First-principles data

With DFT-r2SCAN, we obtain for Zn2PdBa (space group R-3m, No. 166) (remark: without LO-TO splitting) a top optical phonon of 178 cm-1.

Calculations on La2CoGa (space group R3m) with DFT-HSE06 yield an energy of formation of -0.15 eV/atom.

Calculations on Ga3InP3Sb (space group R3m, No. 160) with SOGGA yield an energy of formation of -0.18 eV/atom.

With DFT-r2SCAN, we obtain for RbKCaH4 (space group I4mm) (+1.8% shear strain between [001] and [100]) a static permittivity of 10.8.

With DFT-r2SCAN, we obtain for SiSe2O6 (space group P21/c) an energy of formation of -1.46 eV/atom.

With DFT (LDA), we obtain for Al2BAs3 (space group I-4m2, No. 119) (+0.75% isotropic strain within the (001) plane) a calculated smallest direct gap of 0.910 eV.

Calculations on Zn3Hg3Cd2Se8 (space group P3m1, No. 156) (fixed Cd2Hg3Zn3S8 cell) with DFT-HSE06 yield a calculated band gap of 0.98 eV.

With MVS, we obtain for Cs2SiCl6 (space group Fm-3m, No. 225) (remark: doubtful) a hole mass (harmonic mean over directions) of 2.852 m_e.